r2SCAN gives LaAu8Al2 in P-1 a mean atomic volume of 18.8 Å³ per atom. r2SCAN predicts that Pd4Au3 in Immm has an unscreened Drude plasma frequency ħω_p of 5.60 eV, a lowest principal unscreened plasma frequency of 4.91 eV, a localised surface plasmon Q factor (−ε_1/ε_2) for 633 nm light of 0.56, a solar absorptance of an opaque sample of 32 %, a T_lum (film thickness 10 nm) of 28 % and an average imaginary part of the interband relative permittivity (800–2500 nm) of 38. r²SCAN+rVV10 predicts that RbTlCaBr4 in I4mm has a Ca–Br nearest-neighbor distance of 2.78 Å, a Tl–Br nearest-neighbor distance of 3.13 Å and a Rb–Br nearest-neighbor distance of 3.27 Å. r2SCAN predicts that CaFeOSe in Pnma has a V_zz at the O nucleus of 2.65 ×10²¹ V/m², an O-site field-gradient asymmetry parameter of 0.48, an abs(C_Q) for O of 1.64 MHz, a highest O NQR frequency of 0.473 MHz, a V_zz at the Se nucleus of -4.06 ×10²¹ V/m² and a Se-site field-gradient asymmetry parameter of 0.11. r²SCAN+rVV10 gives (H3O)AsF6 in P-1 an elastic tensor component C45 of 3.7 GPa, an elastic tensor component C46 of -1.2 GPa and an elastic tensor component C56 of -0.6 GPa. r2SCAN predicts that Rb2Np3HfO12 in R-3m has a mean atomic volume of 18.0 Å³ per atom. r²SCAN+rVV10 predicts that Ho2GeI2 in R-3m has an average volume of holmium atoms by Bader partitioning of 17.2 Å^3, an average volume of germanium atoms by Bader partitioning of 33.5 Å^3 and an average volume of iodine atoms by Bader partitioning of 45.3 Å^3. r2SCAN gives TiNbGe2Sb2 in P4mm a reflectance (λ = 450 nm) of 54 %, a reflectance (λ = 550 nm) of 53 %, a reflectance (λ = 633 nm) of 51 % and a reflectance (λ = 650 nm) of 50 %. r2SCAN predicts that Mn2Pd2Pt in Immm has a number of electrons in occupied 3d states per Mn atom of 5.4, a band center ε_3d − E_F of occupied Mn states of -3.31 eV, a number of electrons in occupied 4d states per Pd atom of 9.4, a band center ε_4d − E_F of occupied Pd states of -2.90 eV, a number of electrons in occupied 5d states per Pt atom of 9.2 and a band center ε_5d − E_F of occupied Pt states of -3.48 eV. HSE06 predicts that RbSrMoF6 in Imma has a calculated bandgap of 3.59 eV. r²SCAN shifted to the HSE06 gap predicts that LiErSe2 in R-3m has a n(0) of 2.45, an ε_∞ of 5.99, a RI at 589 nm of 2.60, an optical anisotropy Δn in the long-wavelength limit of 0.106, a Δn at 589 nm of 0.143 and a direct-transition absorption onset at α = 1 × 10⁴ cm⁻¹ of 3.73 eV. As measured, Y3CuGeSe7 (P63) has a density of 5.773 g/cm³ (hexagonal, calculated from X-ray cell). r2SCAN predicts that Y3CuGeSe7 in P63 has a shear modulus μ of 26.5 GPa, an elastic modulus (E) of 68.6 GPa, a Poisson ratio (ν) of 0.29, a mass density of 5.63 g/cm³, an inverse volume compressibility of 52.3 GPa and a universal elastic anisotropy (A_U) of 1.2. r2SCAN predicts that Y3NCl6 in P-1 has a V_zz at the N nucleus of 0.65 ×10²¹ V/m², a N-site field-gradient asymmetry parameter of 0.93, an abs(C_Q) for N of 0.321 MHz and a highest N NQR frequency of 0.315 MHz. r2SCAN gives CrFe2Ru in P4/mmm an average volume of chromium atoms by Bader partitioning of 10.7 Å^3, an average volume of iron atoms by Bader partitioning of 11.8 Å^3 and an average volume of ruthenium atoms by Bader partitioning of 16.9 Å^3. r2SCAN predicts that La4FeRu3As4O4 in P-42m has an elastic tensor component C11 of 214 GPa, an elastic tensor component C12 of 58.5 GPa, an elastic tensor component C13 of 68.3 GPa, an elastic tensor component C33 of 117 GPa, an elastic tensor component C44 of 44.1 GPa and an elastic tensor component C66 of 62.2 GPa. r²SCAN+rVV10 gives PdCrTe6 in P-1 a V_zz at the Pd nucleus of 2.03 ×10²¹ V/m², a Pd-site field-gradient asymmetry parameter of 0.07, an abs(C_Q) for Pd of 32.5 MHz, a highest Pd NQR frequency of 9.73 MHz, a V_zz at the Cr nucleus of -2.27 ×10²¹ V/m² and a Cr-site field-gradient asymmetry parameter of 0.60. r2SCAN gives CaCuV2O7 in P2/c a Pugh's ratio B/G of 2.71, a compressional wave velocity of 5.88 km/s, a transverse sound velocity of 2.92 km/s, a mean sound speed of 3.28 km/s, a characteristic Debye temperature Θ of 408 K and a glass limit of κ_lat of 1.1 W/m·K. HSE06 predicts that trivanadium heptoxide (V3O7) in P21 has a calculated lowest direct bandgap of 2.00 eV. r2SCAN gives CaY3In2 in Pmma a mean net atomic charge of Ca from Bader analysis of 1.21 e, a mean net atomic charge of Y from Bader analysis of 1.25 e and a mean net atomic charge of In from Bader analysis of -2.49 e. r2SCAN predicts that Ti8PtAg3 in P4/mmm has an E_f of -0.21 eV atom⁻¹. HSE06 predicts that C16H17N3O4 in P-1 has a calculated bandgap of 2.60 eV. r2SCAN gives YbGaAl in P63/mmc an E_f of -0.54 eV atom⁻¹. r²SCAN shifted to the HSE06 gap + SOC predicts that KTl2I3 in Immm has a n_a(589 nm) of 2.35, a refractive index along the b axis at 589 nm of 2.45 and a refractive index n_c at 589 nm of 2.35. r2SCAN predicts that MnCu7Zn4 in P-1 has an average volume of manganese atoms by Bader partitioning of 11.4 Å^3, an average volume of copper atoms by Bader partitioning of 12.6 Å^3 and an average volume of zinc atoms by Bader partitioning of 12.3 Å^3. HSE06 gives NaYbMnO3 in Cmcm a magnitude of the largest Mn magnetic moment within atomic spheres of 3.74 μ_B and a magnitude of the largest Yb magnetic moment within atomic spheres of 0.97 μ_B. r2SCAN predicts that Na2HfWO6 in R-3 has a V_zz at the Na nucleus of 0.93 ×10²¹ V/m², a Na-site field-gradient asymmetry parameter of 0.00, an abs(C_Q) for Na of 2.34 MHz, a highest Na NQR frequency of 1.17 MHz, a V_zz at the Hf nucleus of 2.92 ×10²¹ V/m² and a Hf-site field-gradient asymmetry parameter of 0.00. r2SCAN gives ZrAu4 in Pnma a mean net atomic charge of Zr from Bader analysis of 1.88 e and a mean net atomic charge of Au from Bader analysis of -0.47 e. r2SCAN gives Hf4FeBi2 in I4/mcm a μ_Fe of 1.67 μ_B. r2SCAN gives BaIn in I4/mmm a Ba-5d N(E_F) per eV per Ba atom of 0.53, an In-5s N(E_F) per eV per In atom of 0.030 and an In-5p N(E_F) per eV per In atom of 0.91. r²SCAN+rVV10 shifted to the HSE06 gap gives ordered SrI0.5Br1.5 in R-3m a direct-transition absorption onset at α = 1 × 10⁴ cm⁻¹ of 5.20 eV, a calculated absorption threshold measured from the band-gap energy of 0.10 eV, a direct-transition absorption onset at α = 10 × 10⁴ cm⁻¹ of 5.84 eV, an absorption coefficient at 589 nm from direct transitions of 0.00 per μm and an ideal solar cell efficiency for a 0.5 μm thick absorber with direct absorption only of 0.0 %. r²SCAN+rVV10 gives C8H20F6N4O6PRh2 in P-1 an E_f of -0.87 eV atom⁻¹. r²SCAN+U gives Ba3In2PuO9 in P-3m1 an average volume of barium atoms by Bader partitioning of 23.2 Å^3, an average volume of indium atoms by Bader partitioning of 11.1 Å^3, an average volume of plutonium atoms by Bader partitioning of 13.3 Å^3 and an average volume of oxygen atoms by Bader partitioning of 13.9 Å^3.